GeSn in #216 by PBE+SOC => density of states within about 0.2 eV of the Fermi level 0.059 states/eV per atom
C2PbSiY6 in #123 by PET-OMAD-S (machine-learned potential) => shear modulus (Hill average) 65.20 GPa, Young's modulus (Hill average) 153.9 GPa, elastic constant C11 189.2 GPa, elastic constant C12 25.99 GPa, elastic constant C13 25.35 GPa, elastic constant C33 190.1 GPa
Hf2O6Th in #12 by DFT-PBEsol => shear modulus (Hill average) 61.38 GPa, Young's modulus (Hill average) 161.3 GPa, Poisson's ratio (Hill average) 0.314, longitudinal speed of sound in a polycrystal 5.062 km/s, transverse speed of sound in a polycrystal 2.637 km/s
CuAu-I-type MnPt by DFT (LDA) (remark: not the ground state; doubtful: it relaxed to a cell whose proportions differ from the given one's by over 8%) => density of states within about 0.2 eV of the Fermi level 1.296 states/eV per atom, mean Fermi velocity 3.614 10⁵ m/s, spin polarisation near the Fermi level 47.00 %, largest spin moment on one atom 1.802 μB [experiment: ordered moment 4.3 μB (for Mn, atomically ordered)]
AgCuNi4Sn2 in #123 by DFT-PBE => lowest optical phonon at the zone centre (negative if imaginary) 66.71 cm⁻¹
CsCuO2 in #63, under biaxial strain of -0.75% in the (001) plane by DFT-PBEsol (remark: doubtful) => static permittivity 7.1
NbMoS4 in P-6m2, at 0.5 GPa by GFN1-xTB (tight binding) => density of states at the Fermi level 0.877 states/eV per atom
ReTe4W, two-dimensional (2D) nanosheet by DFT-PBE => mean distance to the nearest neighbour 2.705 Å, height between the outermost atoms 4.048 Å, lattice constant a 3.409 Å, lattice constant b 6.270 Å, mean distance from the Re site to its 6 nearest neighbours 2.723 Å
beta-tin(IV) nitride by revPBE (remark: doubtful: it includes the strain energy of another functional's geometry) => energy of formation 0.47 eV per atom
CoGeNiSi in #4, uniaxial [010] strain of +3.6%, laterally clamped by PET-OMAD-S (machine-learned potential) => energy relative to the unstrained cell 10.81 meV/atom, uniaxial stress, positive in tension 7.803 GPa
lithium zinc antimonide in #129, (100)-plane biaxial strain: +1.5%, cell clamped out of plane by DFT (r2SCAN) (remark: doubtful) => density of states within about 0.2 eV of the Fermi level 0.047 states/eV per atom
Ag3Cd in #194, -1.5% uniaxial strain parallel to [0001] by DFT-PBEsol => mean transverse strain 0.498 %